1. Si vacancy (V_Si) near the SiO$_{2}$/4H-SiC(11$\bar{2}$0) interface, in 4H-SiC, 6.8 Å from interface 1, site coordinated by 4 C: HISS (remark: one site in one model; shallow levels aren't counted; the defect moves or rebonds away from this site) thermodynamically stable charge state with E$_{F}$ at the 4H-SiC valence band maximum 2 e, stable charge state for E$_{F}$ at the 4H-SiC conduction band minimum -3 e